Computed values

## Nb₄CP₃ (space group P3m1), V_Nb (q = 0) defect (site 6 of 8), 48-atom host supercell
LDA results
near-Fermi-level density of states (DOS, window half-width ≈ 0.4 eV): 0.447 states/eV per atom

## SnCdSe₂ (space group P4/mmm), Al_Cd defect, 1 in every 8 substituted
LDA results
near-Fermi-level density of states (DOS, window half-width ≈ 0.4 eV): 0.187 states/eV per atom

## MgAl₂ (space group P-3m1)
PBEsol results
near-Fermi-level density of states (DOS, window half-width ≈ 0.4 eV): 0.424 states/eV per atom

## Pd₆Ge₂Si (space group P3)
r2SCAN results
near-Fermi-level density of states (DOS, window half-width ≈ 0.4 eV): 0.213 states/eV per atom